First-principles data

Compound; Space group; Case; Functional; Substitution energy [eV]
HgGa4Sb4Se; R3m; substitutional Zn impurity at the Ga site (Zn(Ga)) (site 4 of 4), 1 of 16 replaced; r2SCAN meta-GGA; 0.5
half-Heusler TiPtGe; -; substitutional Fe impurity at the Ti site (Fe(Ti)), 1 of 8 replaced; r2SCAN+rVV10; 2.9